First-principles data

formula & case & functional & nearest-neighbour distance from the molecule's O to inhibitor I [Å] & z(Ru, precursor) − z(top heavy atom, undisturbed layer) [Å] & net molecular charge in the adsorbed state (Bader partitioning) [e] \\
\hline
bare Cu(111) & tricarbonyl(trimethylenemethane)ruthenium adsorbed on a full inhibitor layer of iodoethane (bound by EtI → C2H5* + I*; 2.7 per nm²), 1.48 nm² cell & r2SCAN+rVV10 & 3.69 & 3.4 & -0.02 \\